MACE-MPA-0 (machine-learned potential) gives CuScO2 [Pna21] an enthalpy of formation of -2.27 eV per atom.
PET-OMAD-S (machine-learned potential) gives MgHgS2 [R-3m] an enthalpy of formation of -0.78 eV per atom.